BaSrZrTiO6 (Pmmm) was studied in GGA-PBE, where its mean electron mass equals 0.60 m_e.